At the r2SCAN level, Ba3 Bi2 O9 Te1 [P-3c1] shows a computed band gap of 2.61 eV.
Experimentally, NiCl2 (R-3m) has an ordered moment of 2.11 μB (CdCl2 type, for Ni). According to revTPSS, CdCl2-type nickel chloride (remark: it relaxed far from the starting structure) has a spin moment of Ni of 1.53 μB.